Computed values

Compound  Symmetry  System  Theory  Remark  Result
NdIr2Cd  Pmma  -  MACE-MPA-0 (machine-learned potential)  without LO-TO splitting  highest zone-center phonon frequency 166 cm-1
CoCa2O2Cl2  I4/mmm  -  PBEsol+DMFT  -  calculated band gap 2.35 eV
Al2Ga3InAs2Sb4  P1  -1% uniaxial strain parallel to [010]  EV93  -  calculated smallest direct gap 0.719 eV
C4F6  R-3m  +1% biaxial strain in the (0001) plane  HSE06+D3  -  volume 14.2 Å³/atom